Relaxed structures from a DFT study of B on Si's site at the C core of the Lomer edge dislocation in SiC (F-43m)

They can include metastable forms and reference structures, such as a clean host or a free molecule. Learned potentials proposed many of the starting structures, and made any amorphous part.

The defect in the dipole's cell (BC280Si279, charge -1), relaxed in r2SCAN:
560
Lattice="15.3561 -15.482 -1.5404 15.3562 15.482 1.5401 0 0 12.3218" pbc="T T T"
Si 15.284 -13.82 0
C 13.879 -12.659 0
C 16.955 -12.727 0
Si 15.74 -9.401 0
Si 18.824 -9.443 0
Si 12.727 -9.331 0
Si 9.727 -9.216 0
C 20.431 -8.353 0
C 14.27 -8.269 0
C 17.31 -8.306 0
C 8.188 -8.194 0
C 11.268 -8.207 0
Si 6.65 -5.163 0
Si 9.726 -5.163 0
Si 12.734 -5.074 0
Si 15.731 -4.991 0
Si 18.823 -4.947 0
Si 21.97 -4.875 0
Si 25.121 -4.875 0
C 8.188 -4.176 0
C 5.179 -4.059 0
C 11.197 -4.058 0
C 14.164 -3.907 0
C 17.215 -3.861 0
C 20.341 -3.79 0
C 26.746 -3.788 0.001
C 23.545 -3.691 0
Si 7.037 -1.039 0
Si 9.337 -1.039 0
Si 4.173 -0.677 0
Si 12.2 -0.677 0
Si 1.119 -0.582 0.001
Si 15.254 -0.583 0
Si 18.365 -0.515 0
Si 28.723 -0.511 0.002
Si 21.577 -0.353 0.004
Si 25.522 -0.311 0.029
C 15.062 -14.908 1.541
Si 14.055 -11.572 1.535
Si 17.114 -11.634 1.539
C 18.756 -10.562 1.54
C 15.655 -10.493 1.54
C 12.658 -10.389 1.533
Si 8.188 -7.186 1.54
Si 11.27 -7.191 1.54
Si 14.283 -7.201 1.539
Si 17.323 -7.194 1.54
Si 20.435 -7.203 1.54
Si 23.544 -7.205 1.54
C 6.642 -6.176 1.54
C 9.734 -6.175 1.541
C 12.776 -6.119 1.54
C 15.785 -6.084 1.54
C 18.866 -6.075 1.54
C 21.989 -6.035 1.54
Si 8.188 -3.174 1.54
Si 5.25 -3.017 1.54
Si 11.125 -3.017 1.54
Si 14.042 -2.822 1.54
Si 17.1 -2.758 1.54
Si 20.265 -2.661 1.54
Si 26.823 -2.655 1.54
Si 23.554 -2.527 1.54
C 6.771 -2.048 1.54
C 9.604 -2.048 1.541
C 3.929 -1.759 1.54
C 12.446 -1.758 1.54
C 15.466 -1.671 1.54
C 18.563 -1.612 1.54
C 28.526 -1.612 1.54
C 21.78 -1.48 1.54
C 25.315 -1.475 1.54
Si 6.229 1.435 1.54
Si 10.143 1.436 1.54
Si 3.035 1.598 1.54
Si 13.332 1.598 1.54
Si 16.429 1.661 1.54
Si 19.466 1.757 1.54
Si 27.566 1.758 1.54
Si 22.321 2.084 1.54
B 24.792 2.14 1.54
C 8.187 2.41 1.54
C 4.774 2.655 1.54
C 11.597 2.656 1.54
C 14.768 2.756 1.54
C 17.828 2.827 1.54
C 20.733 3.038 1.54
C 26.251 2.981 1.54
C 23.638 3.263 1.54
Si 6.621 5.946 1.54
Si 9.753 5.947 1.54
Si 12.905 6.04 1.54
Si 15.987 6.084 1.54
Si 19 6.158 1.54
Si 22.01 6.266 1.54
C 8.187 7.111 1.54
C 11.3 7.13 1.54
C 14.419 7.177 1.54
C 17.459 7.215 1.54
C 20.466 7.271 1.54
Si 18.997 10.408 1.54
Si 12.907 10.538 1.54
Si 15.999 10.493 1.54
C 14.516 11.622 1.54
C 17.567 11.574 1.54
C 24.395 1.149 2.979
Si 26.449 4.063 3.049
Si 15.306 -13.821 3.08
C 13.912 -12.654 3.081
C 16.966 -12.726 3.081
Si 15.741 -9.401 3.079
Si 18.825 -9.443 3.08
Si 12.727 -9.332 3.073
Si 9.728 -9.216 3.076
C 20.431 -8.353 3.08
C 14.27 -8.271 3.078
C 17.31 -8.306 3.08
C 8.189 -8.196 3.08
C 11.268 -8.209 3.08
Si 6.65 -5.163 3.081
Si 9.726 -5.163 3.081
Si 12.734 -5.074 3.08
Si 15.731 -4.991 3.08
Si 18.823 -4.947 3.08
Si 21.97 -4.875 3.08
Si 25.121 -4.875 3.08
C 8.188 -4.176 3.081
C 5.178 -4.059 3.081
C 11.197 -4.058 3.081
C 14.164 -3.907 3.08
C 17.215 -3.861 3.08
C 20.341 -3.79 3.08
C 26.746 -3.788 3.079
C 23.545 -3.691 3.08
Si 7.037 -1.039 3.081
Si 9.337 -1.039 3.081
Si 4.173 -0.677 3.08
Si 12.2 -0.678 3.08
Si 1.119 -0.582 3.08
Si 15.254 -0.583 3.08
Si 18.365 -0.515 3.08
Si 28.723 -0.511 3.079
Si 21.577 -0.353 3.077
Si 25.522 -0.311 3.051
C 5.895 0.377 3.081
C 10.479 0.377 3.081
C 2.796 0.514 3.081
C 13.578 0.515 3.081
C 16.668 0.575 3.081
C 19.77 0.67 3.081
C 27.321 0.668 3.082
C 22.756 1.071 3.073
Si 8.187 3.578 3.08
Si 4.903 3.761 3.08
Si 11.469 3.762 3.08
Si 14.612 3.85 3.08
Si 17.667 3.915 3.079
Si 20.623 4.09 3.074
Si 23.561 4.257 3.056
C 6.595 4.783 3.08
C 9.779 4.784 3.081
C 12.973 4.921 3.08
C 16.071 4.991 3.08
C 19.062 5.103 3.079
C 22.027 5.256 3.073
C 25.073 5.27 3.081
Si 11.296 8.281 3.081
Si 14.406 8.29 3.081
Si 17.447 8.284 3.08
Si 20.463 8.291 3.08
C 9.743 9.447 3.081
C 12.864 9.408 3.081
C 15.945 9.399 3.081
C 18.956 9.362 3.081
Si 14.63 12.726 3.081
Si 17.688 12.66 3.08
C 16.265 13.811 3.081
C 15.065 -14.907 4.621
Si 14.068 -11.567 4.619
Si 17.119 -11.633 4.62
C 18.759 -10.561 4.621
C 15.662 -10.491 4.621
C 12.675 -10.376 4.62
Si 8.188 -7.187 4.62
Si 11.271 -7.191 4.62
Si 14.283 -7.201 4.619
Si 17.323 -7.194 4.62
Si 20.435 -7.203 4.62
Si 23.544 -7.205 4.621
C 6.642 -6.177 4.621
C 9.734 -6.177 4.621
C 12.776 -6.119 4.62
C 15.785 -6.085 4.62
C 18.866 -6.075 4.62
C 21.989 -6.035 4.62
Si 8.187 -3.175 4.621
Si 5.25 -3.017 4.621
Si 11.124 -3.017 4.621
Si 14.042 -2.823 4.621
Si 17.098 -2.759 4.62
Si 20.262 -2.662 4.619
Si 26.82 -2.651 4.614
Si 23.549 -2.526 4.618
C 6.771 -2.048 4.621
C 9.604 -2.048 4.621
C 3.929 -1.759 4.621
C 12.445 -1.759 4.621
C 15.465 -1.671 4.621
C 18.56 -1.613 4.621
C 28.526 -1.611 4.62
C 21.774 -1.478 4.619
C 25.305 -1.461 4.606
Si 6.231 1.435 4.621
Si 10.142 1.436 4.621
Si 3.043 1.597 4.621
Si 13.33 1.598 4.621
Si 16.423 1.661 4.62
Si 19.448 1.756 4.619
Si 27.639 1.757 4.616
Si 22.267 2.082 4.609
Si 24.834 2.084 4.572
C 8.188 2.41 4.621
C 4.778 2.655 4.621
C 11.596 2.656 4.621
C 14.764 2.757 4.621
C 17.819 2.828 4.621
C 20.707 3.045 4.619
C 26.386 3.05 4.62
C 23.547 3.325 4.619
Si 6.621 5.946 4.621
Si 9.753 5.947 4.621
Si 12.905 6.04 4.621
Si 15.987 6.084 4.62
Si 19 6.157 4.619
Si 22.011 6.262 4.613
C 8.187 7.111 4.621
C 11.3 7.13 4.621
C 14.419 7.177 4.621
C 17.458 7.215 4.62
C 20.467 7.269 4.618
Si 18.997 10.408 4.62
Si 12.907 10.538 4.621
Si 15.999 10.493 4.621
C 14.516 11.622 4.621
C 17.567 11.574 4.621
C 24.361 1.074 6.147
Si 15.309 -13.821 6.161
C 13.914 -12.653 6.161
C 16.967 -12.725 6.161
Si 15.744 -9.399 6.161
Si 18.826 -9.442 6.161
Si 12.734 -9.324 6.161
Si 9.729 -9.212 6.161
C 20.432 -8.353 6.161
C 14.274 -8.266 6.161
C 17.312 -8.305 6.161
C 8.188 -8.196 6.161
C 11.27 -8.208 6.161
Si 6.649 -5.164 6.161
Si 9.726 -5.164 6.161
Si 12.734 -5.074 6.161
Si 15.73 -4.992 6.161
Si 18.822 -4.948 6.161
Si 21.968 -4.876 6.16
Si 25.12 -4.874 6.16
C 8.187 -4.176 6.161
C 5.179 -4.059 6.161
C 11.196 -4.059 6.161
C 14.163 -3.907 6.161
C 17.214 -3.862 6.161
C 20.34 -3.79 6.16
C 26.744 -3.784 6.158
C 23.544 -3.69 6.16
Si 7.037 -1.039 6.161
Si 9.337 -1.039 6.161
Si 4.175 -0.678 6.161
Si 12.199 -0.678 6.161
Si 1.121 -0.583 6.161
Si 15.252 -0.584 6.161
Si 18.358 -0.516 6.161
Si 28.726 -0.515 6.16
Si 21.556 -0.362 6.159
Si 25.529 -0.358 6.153
C 5.896 0.377 6.161
C 10.478 0.377 6.161
C 2.797 0.514 6.161
C 13.577 0.515 6.161
C 16.665 0.575 6.161
C 19.762 0.672 6.161
C 27.324 0.672 6.161
C 22.726 1.07 6.159
Si 8.187 3.578 6.161
Si 4.905 3.762 6.161
Si 11.469 3.762 6.161
Si 14.61 3.85 6.161
Si 17.662 3.916 6.16
Si 20.615 4.095 6.158
Si 26.475 4.094 6.156
Si 23.547 4.281 6.157
C 6.596 4.783 6.161
C 9.779 4.784 6.161
C 12.972 4.922 6.161
C 16.069 4.992 6.161
C 19.057 5.105 6.16
C 22.016 5.267 6.16
C 25.074 5.269 6.161
Si 11.296 8.281 6.161
Si 14.406 8.29 6.161
Si 17.446 8.284 6.16
Si 20.463 8.29 6.159
C 9.743 9.448 6.161
C 12.864 9.409 6.161
C 15.945 9.399 6.161
C 18.956 9.361 6.16
Si 14.63 12.725 6.161
Si 17.688 12.66 6.161
C 16.265 13.811 6.161
C 15.065 -14.907 7.701
Si 14.068 -11.567 7.703
Si 17.119 -11.633 7.702
C 18.759 -10.561 7.701
C 15.662 -10.491 7.701
C 12.675 -10.376 7.702
Si 8.188 -7.187 7.702
Si 11.271 -7.191 7.702
Si 14.283 -7.201 7.703
Si 17.323 -7.194 7.702
Si 20.435 -7.202 7.701
Si 23.544 -7.205 7.701
C 6.641 -6.177 7.702
C 9.734 -6.177 7.701
C 12.776 -6.119 7.702
C 15.785 -6.085 7.702
C 18.866 -6.075 7.701
C 21.989 -6.034 7.701
Si 8.187 -3.175 7.701
Si 5.25 -3.017 7.701
Si 11.124 -3.017 7.701
Si 14.041 -2.823 7.701
Si 17.097 -2.76 7.701
Si 20.26 -2.665 7.701
Si 26.825 -2.66 7.701
Si 23.546 -2.533 7.701
C 6.771 -2.048 7.701
C 9.604 -2.048 7.701
C 3.929 -1.759 7.701
C 12.445 -1.759 7.701
C 15.464 -1.671 7.701
C 18.559 -1.613 7.701
C 28.526 -1.612 7.701
C 21.772 -1.48 7.701
C 25.312 -1.476 7.701
Si 6.232 1.435 7.701
Si 10.141 1.436 7.701
Si 3.044 1.597 7.701
Si 13.329 1.598 7.701
Si 16.42 1.661 7.701
Si 19.443 1.757 7.701
Si 27.643 1.756 7.701
Si 22.258 2.084 7.701
Si 24.832 2.084 7.701
C 8.188 2.41 7.701
C 4.779 2.656 7.701
C 11.596 2.656 7.701
C 14.763 2.757 7.701
C 17.816 2.829 7.701
C 20.702 3.047 7.701
C 26.385 3.048 7.701
C 23.544 3.322 7.701
Si 6.622 5.947 7.701
Si 9.753 5.947 7.701
Si 12.904 6.041 7.701
Si 15.986 6.085 7.701
Si 18.998 6.159 7.701
Si 22.006 6.269 7.701
C 8.188 7.111 7.701
C 11.299 7.13 7.701
C 14.418 7.178 7.702
C 17.457 7.216 7.701
C 20.463 7.272 7.701
Si 18.998 10.407 7.701
Si 12.907 10.539 7.7
Si 15.999 10.493 7.701
C 14.516 11.622 7.701
C 17.568 11.574 7.701
Si 15.306 -13.821 9.242
C 13.912 -12.654 9.241
C 16.966 -12.726 9.241
Si 15.741 -9.401 9.243
Si 18.825 -9.443 9.242
Si 12.727 -9.332 9.249
Si 9.728 -9.216 9.246
C 20.431 -8.353 9.242
C 14.27 -8.271 9.244
C 17.31 -8.306 9.242
C 8.189 -8.196 9.242
C 11.268 -8.209 9.242
Si 6.65 -5.163 9.242
Si 9.726 -5.163 9.242
Si 12.734 -5.074 9.242
Si 15.731 -4.991 9.242
Si 18.822 -4.948 9.242
Si 21.968 -4.876 9.242
Si 25.12 -4.874 9.242
C 8.188 -4.176 9.241
C 5.178 -4.059 9.242
C 11.196 -4.058 9.241
C 14.164 -3.907 9.242
C 17.214 -3.861 9.242
C 20.34 -3.79 9.242
C 26.744 -3.784 9.245
C 23.544 -3.69 9.243
Si 7.037 -1.039 9.241
Si 9.337 -1.039 9.241
Si 4.175 -0.678 9.242
Si 12.199 -0.678 9.241
Si 1.121 -0.584 9.242
Si 15.252 -0.584 9.242
Si 18.358 -0.516 9.242
Si 28.726 -0.515 9.242
Si 21.556 -0.362 9.243
Si 25.529 -0.358 9.249
C 5.896 0.377 9.242
C 10.478 0.377 9.242
C 2.797 0.514 9.242
C 13.577 0.515 9.241
C 16.665 0.575 9.241
C 19.762 0.672 9.241
C 27.324 0.672 9.242
C 22.726 1.07 9.243
Si 8.187 3.578 9.242
Si 4.905 3.762 9.242
Si 11.469 3.762 9.242
Si 14.61 3.85 9.242
Si 17.662 3.916 9.242
Si 20.615 4.095 9.244
Si 26.475 4.094 9.247
Si 23.547 4.281 9.246
C 6.596 4.783 9.242
C 9.779 4.784 9.242
C 12.972 4.922 9.242
C 16.069 4.992 9.242
C 19.057 5.105 9.242
C 22.016 5.267 9.242
C 25.074 5.269 9.241
Si 11.295 8.281 9.242
Si 14.405 8.291 9.242
Si 17.446 8.284 9.242
Si 20.463 8.29 9.243
C 9.743 9.449 9.242
C 12.862 9.411 9.242
C 15.945 9.399 9.242
C 18.956 9.361 9.242
Si 14.632 12.724 9.241
Si 17.689 12.659 9.241
C 16.266 13.81 9.241
C 24.361 1.074 9.256
C 15.062 -14.908 10.781
Si 14.055 -11.572 10.787
Si 17.114 -11.634 10.783
C 18.756 -10.562 10.782
C 15.655 -10.493 10.782
C 12.658 -10.389 10.789
Si 8.188 -7.186 10.782
Si 11.27 -7.191 10.782
Si 14.283 -7.201 10.783
Si 17.323 -7.194 10.782
Si 20.435 -7.203 10.782
Si 23.544 -7.205 10.782
C 6.642 -6.176 10.782
C 9.734 -6.175 10.782
C 12.776 -6.119 10.782
C 15.785 -6.084 10.782
C 18.866 -6.075 10.782
C 21.988 -6.035 10.782
Si 8.187 -3.175 10.782
Si 5.25 -3.017 10.782
Si 11.124 -3.017 10.782
Si 14.041 -2.823 10.782
Si 17.099 -2.759 10.782
Si 20.262 -2.662 10.783
Si 26.82 -2.651 10.789
Si 23.549 -2.526 10.784
C 6.771 -2.048 10.782
C 9.604 -2.048 10.782
C 3.929 -1.759 10.782
C 12.445 -1.758 10.782
C 15.465 -1.671 10.782
C 18.56 -1.612 10.782
C 28.526 -1.611 10.782
C 21.775 -1.478 10.783
C 25.305 -1.461 10.796
Si 6.231 1.435 10.782
Si 10.142 1.436 10.782
Si 3.043 1.597 10.782
Si 13.33 1.598 10.782
Si 16.423 1.661 10.782
Si 19.448 1.756 10.783
Si 27.639 1.757 10.787
Si 22.267 2.082 10.793
Si 24.834 2.084 10.83
C 8.188 2.41 10.782
C 4.778 2.655 10.782
C 11.596 2.656 10.782
C 14.764 2.757 10.782
C 17.819 2.828 10.782
C 20.707 3.045 10.783
C 26.386 3.05 10.782
C 23.547 3.325 10.783
Si 6.621 5.946 10.782
Si 9.753 5.947 10.782
Si 12.904 6.04 10.782
Si 15.987 6.084 10.782
Si 19 6.157 10.784
Si 22.011 6.262 10.789
C 8.187 7.111 10.782
C 11.3 7.13 10.782
C 14.419 7.178 10.782
C 17.458 7.215 10.782
C 20.467 7.269 10.784
Si 18.997 10.408 10.782
Si 12.906 10.539 10.783
Si 15.999 10.493 10.782
C 14.516 11.622 10.782
C 17.567 11.574 10.782
C 5.895 0.377 12.322
C 10.479 0.377 12.322
C 2.796 0.514 12.322
C 13.578 0.515 12.322
C 16.668 0.575 12.322
C 19.77 0.67 12.321
C 27.321 0.668 12.32
C 22.756 1.071 12.329
Si 8.187 3.578 12.322
Si 4.903 3.761 12.322
Si 11.469 3.762 12.322
Si 14.612 3.85 12.322
Si 17.667 3.915 12.323
Si 20.623 4.09 12.329
Si 23.561 4.257 12.347
C 6.595 4.783 12.322
C 9.779 4.784 12.322
C 12.973 4.921 12.322
C 16.071 4.991 12.322
C 19.062 5.103 12.323
C 22.027 5.256 12.33
C 25.073 5.27 12.321
Si 11.296 8.281 12.322
Si 14.406 8.29 12.322
Si 17.447 8.284 12.322
Si 20.463 8.291 12.323
C 9.743 9.448 12.322
C 12.864 9.409 12.322
C 15.945 9.399 12.322
C 18.956 9.362 12.322
Si 14.63 12.725 12.322
Si 17.688 12.66 12.322
C 16.265 13.811 12.322
C 24.395 1.149 12.423
Si 26.449 4.063 12.353
